First-principles data

| Formula | Symmetry | System | Functional | Remark | Highest zone-center phonon frequency [cm-1] |
|---|---|---|---|---|---|
| NaLaTe<sub>2</sub> | R3m, No. 160 | - | DFT (PBEsol) | without LO-TO splitting | 162 |
| Sr<sub>2</sub>NiAl<sub>2</sub>Ga | P-6m2, No. 187 | - | MACE-MPA-0 (machine-learned potential) | without LO-TO splitting | 289 |
| Cs2ZnO2 | Ibam | - | SevenNet-0 (machine-learned potential) | without LO-TO splitting | 430 |
| HfZr<sub>4</sub>Zn | P4/mmm, No. 123 | - | PET-MAD-S 1.6 (machine-learned potential) | without LO-TO splitting | 178 |
| YSeF | P4/nmm, No. 129 | - | DFT (PBEsol) | without LO-TO splitting | 308 |
| ordered GaP<sub>0.75</sub>Sb<sub>0.25</sub> | P-43m, No. 215 | - | DFT (r2SCAN) | without LO-TO splitting | 342 |
| WO3 | P-421m | - | DFT (PBEsol) | without LO-TO splitting | 1038 |
| Ag<sub>2</sub>ZnSnSe<sub>3</sub>S | Cm, No. 8 | - | PET-MAD-S 1.6 (machine-learned potential) | without LO-TO splitting | 295 |
| KBaSrO6I | R3 | - | DFT (r2SCAN) | without LO-TO splitting | 688 |
| Zr<sub>6</sub>MoSn | Pm-3, No. 200 | - | PET-MAD-S 1.6 (machine-learned potential) | without LO-TO splitting | 209 |
| LiRhTe<sub>2</sub> | P-3m1, No. 164 | - | DFT (PBEsol) | without LO-TO splitting | 321 |
| Cu<sub>2</sub>HfSe<sub>3</sub> | C2/m, No. 12 | - | PET-OMat-S (machine-learned potential) | without LO-TO splitting | 240 |
| O1-NiO<sub>2</sub> | P-3m1, No. 164 | +1.6% [1-100] uniaxial strain | r2SCAN+D3(BJ) | without LO-TO splitting | 675 |
| Au<sub>3</sub>PSe<sub>4</sub> | Pmn2<sub>1</sub>, No. 31 | - | PET-MAD-S 1.6 (machine-learned potential) | without LO-TO splitting | 373 |
| Ni<sub>4</sub>Ga<sub>3</sub>Ge | P4/mmm, No. 123 | - | SevenNet-l3i5 (machine-learned potential) | doubtful: it relaxed to a cell whose proportions differ from the given one's by over 8%; without LO-TO splitting | 216 |
| CaCdAsH | P6<sub>3</sub>mc, No. 186 | - | DFT (PBEsol) | without LO-TO splitting | 1331 |